{"compound": "Sc2Al3BN6", "space_group": "R3", "system": "+2% biaxial strain in the (0001) plane", "method": "SOGGA", "V/N [Å³/atom]": 10.7}
{"compound": "GeH₄ (germane)", "space_group": "C2/c", "method": "r2SCAN+rVV10", "remark": "doubtful: two programs disagree under rev-vdW-DF2", "V/N [Å³/atom]": 11.9}
{"compound": "Y2HfCu6", "space_group": "P6/mmm", "method": "GGA-PBEsol", "V/N [Å³/atom]": 16.4}
{"compound": "TiZrW₂C₄", "space_group": "P2/m", "method": "HSE", "V/N [Å³/atom]": 10.7}
{"compound": "CuCoSnSe₄", "space_group": "Imma", "method": "MACE-MPA-0 (machine-learned potential)", "V/N [Å³/atom]": 21.1}
{"compound": "Li₂HgBr₄", "space_group": "I-4", "method": "r²SCAN", "V/N [Å³/atom]": 29.2}
{"compound": "Zr₂S₃", "space_group": "C2/m", "method": "WC", "V/N [Å³/atom]": 19.8}
{"compound": "SrAu₂GeO₄", "space_group": "I222", "method": "GGA-PBEsol", "V/N [Å³/atom]": 16.0}